Formula; Case; Theory; Remark; Result
gaseous SiOBr2; name: dibromooxosilicon; G0W0@ωB97X-D3(BJ)//ωB97X-D3(BJ); -; "EB of occupied level 1 (numbered from the HOMO, degenerate levels grouped) 11.1 eV; EB of occupied level 2 (numbered from the HOMO, degenerate levels grouped) 11.5 eV; EB of occupied level 3 (numbered from the HOMO, degenerate levels grouped) 11.9 eV; EB of occupied level 4 (numbered from the HOMO, degenerate levels grouped) 12.1 eV; EB of occupied level 5 (numbered from the HOMO, degenerate levels grouped) 12.4 eV; EB of occupied level 6 (numbered from the HOMO, degenerate levels grouped) 13.3 eV"
gaseous TaF4(OtBu); name: (tert-butoxo)tetrafluorotantalum; G0W0@ωB97X-D3(BJ)//ωB97X-D3(BJ); not checked against measurements; "EB of occupied level 1 (numbered from the HOMO, degenerate levels grouped) 12.0 eV; EB of occupied level 2 (numbered from the HOMO, degenerate levels grouped) 13.6 eV; EB of occupied level 3 (numbered from the HOMO, degenerate levels grouped) 14.0 eV; EB of occupied level 4 (numbered from the HOMO, degenerate levels grouped) 14.1 eV; EB of occupied level 5 (numbered from the HOMO, degenerate levels grouped) 14.3 eV; EB of occupied level 6 (numbered from the HOMO, degenerate levels grouped) 14.6 eV"
gaseous RuI2(CO)3; name: tricarbonyldiiodoruthenium; G0W0@ωB97X-D3(BJ)//ωB97X-D3(BJ); not checked against measurements; "EB of occupied level 1 (numbered from the HOMO, degenerate levels grouped) 8.7 eV; EB of occupied level 2 (numbered from the HOMO, degenerate levels grouped) 9.4 eV; EB of occupied level 3 (numbered from the HOMO, degenerate levels grouped) 9.8 eV; EB of occupied level 4 (numbered from the HOMO, degenerate levels grouped) 10.0 eV; EB of occupied level 5 (numbered from the HOMO, degenerate levels grouped) 11.4 eV; EB of occupied level 6 (numbered from the HOMO, degenerate levels grouped) 11.5 eV"
gaseous La(OH)3; name: trihydroxolanthanum; G0W0@ωB97X-D3(BJ)//ωB97X-D3(BJ); not checked against measurements; "EB of occupied level 1 (numbered from the HOMO, degenerate levels grouped) 10.3 eV; EB of occupied level 2 (numbered from the HOMO, degenerate levels grouped) 10.5 eV; EB of occupied level 3 (numbered from the HOMO, degenerate levels grouped) 10.8 eV; EB of occupied level 4 (numbered from the HOMO, degenerate levels grouped) 14.4 eV; EB of occupied level 5 (numbered from the HOMO, degenerate levels grouped) 15.3 eV; EB of occupied level 6 (numbered from the HOMO, degenerate levels grouped) 24.7 eV"
gaseous RuO2Cl2; name: dichlorodioxoruthenium; G0W0@ωB97X-D3(BJ)//ωB97X-D3(BJ); not checked against measurements; "EB of occupied level 1 (numbered from the HOMO, degenerate levels grouped) 10.5 eV; EB of occupied level 2 (numbered from the HOMO, degenerate levels grouped) 11.8 eV; EB of occupied level 3 (numbered from the HOMO, degenerate levels grouped) 12.0 eV; EB of occupied level 4 (numbered from the HOMO, degenerate levels grouped) 12.4 eV; EB of occupied level 5 (numbered from the HOMO, degenerate levels grouped) 13.3 eV; EB of occupied level 6 (numbered from the HOMO, degenerate levels grouped) 13.4 eV"
gaseous GaH(NMe2)2; name: bis(dimethylamido)hydridogallium; G0W0@ωB97X-D3(BJ)//ωB97X-D3(BJ); -; EB of occupied level 1 (numbered from the HOMO, degenerate levels grouped) 8.0 eV
gaseous Ga(GeH3)Cl2; name: dichloro(germyl)gallium; G0W0@ωB97X-D3(BJ)//ωB97X-D3(BJ); -; EB of occupied level 1 (numbered from the HOMO, degenerate levels grouped) 10.6 eV
gaseous GaMe2Cl; name: chlorodimethylgallium; G0W0@ωB97X-D3(BJ)//ωB97X-D3(BJ); -; EB of occupied level 1 (numbered from the HOMO, degenerate levels grouped) 10.3 eV
gaseous AsO2Br; name: bromodioxoarsenic; G0W0@ωB97X-D3(BJ)//ωB97X-D3(BJ); -; "EB of occupied level 1 (numbered from the HOMO, degenerate levels grouped) 11.8 eV; EB of occupied level 2 (numbered from the HOMO, degenerate levels grouped) 12.2 eV; EB of occupied level 3 (numbered from the HOMO, degenerate levels grouped) 12.3 eV; EB of occupied level 4 (numbered from the HOMO, degenerate levels grouped) 12.4 eV; EB of occupied level 5 (numbered from the HOMO, degenerate levels grouped) 12.8 eV; EB of occupied level 6 (numbered from the HOMO, degenerate levels grouped) 14.5 eV"
gaseous Nb(NtBu)(NEt2)2; name: (tert-butylimido)bis(diethylamido)niobium; G0W0@ωB97X-D3(BJ)//ωB97X-D3(BJ); not checked against measurements; "EB of occupied level 1 (numbered from the HOMO, degenerate levels grouped) 6.2 eV; EB of occupied level 2 (numbered from the HOMO, degenerate levels grouped) 7.9 eV; EB of occupied level 3 (numbered from the HOMO, degenerate levels grouped) 8.2 eV; EB of occupied level 4 (numbered from the HOMO, degenerate levels grouped) 8.7 eV; EB of occupied level 5 (numbered from the HOMO, degenerate levels grouped) 8.9 eV; EB of occupied level 6 (numbered from the HOMO, degenerate levels grouped) 10.7 eV"
gaseous SiH2ClI; name: chloroiodosilane; G0W0@ωB97X-D3(BJ)//ωB97X-D3(BJ); -; "EB of occupied level 1 (numbered from the HOMO, degenerate levels grouped) 10.3 eV; EB of occupied level 2 (numbered from the HOMO, degenerate levels grouped) 11.7 eV; EB of occupied level 3 (numbered from the HOMO, degenerate levels grouped) 12.1 eV; EB of occupied level 4 (numbered from the HOMO, degenerate levels grouped) 13.2 eV; EB of occupied level 5 (numbered from the HOMO, degenerate levels grouped) 14.2 eV; EB of occupied level 6 (numbered from the HOMO, degenerate levels grouped) 14.2 eV"
gaseous PH2(OMe); name: methoxyphosphine; G0W0@ωB97X-D3(BJ)//ωB97X-D3(BJ); -; "EB of occupied level 1 (numbered from the HOMO, degenerate levels grouped) 10.1 eV; EB of occupied level 2 (numbered from the HOMO, degenerate levels grouped) 11.2 eV; EB of occupied level 3 (numbered from the HOMO, degenerate levels grouped) 12.5 eV; EB of occupied level 4 (numbered from the HOMO, degenerate levels grouped) 13.8 eV; EB of occupied level 5 (numbered from the HOMO, degenerate levels grouped) 16.0 eV; EB of occupied level 6 (numbered from the HOMO, degenerate levels grouped) 16.4 eV"